{"compound": "MoRu2Co3", "space_group": "P3m1", "method": "MACE-MPA-0 (machine-learned potential)", "remark": "without LO-TO splitting", "top optical phonon [cm-1]": 232}
{"compound": "trigonal Zn3In2S6", "space_group": "P3m1, No. 156", "system": "ε_[1-100] = +1.5%, uniaxial", "method": "r2SCAN+D3(BJ)", "energy relative to the unstrained cell [meV/atom]": 1.213, "uniaxial stress, positive in tension [GPa]": 1.250}
{"compound": "MoWSSe3", "space_group": "P3m1", "method": "rev-vdW-DF2", "volume [Å³/atom]": 19.9}
{"compound": "tetragonal gadolinium monoantimonide", "space_group": "I4/mmm, No. 139", "method": "PBEsol", "density [g/cm³]": 7.884, "mean distance to the nearest neighbour [Å]": 3.085, "lattice constant a [Å]": 4.363, "lattice constant c [Å]": 6.173, "mean distance from the Gd site to its 6 nearest neighbours [Å]": 3.086}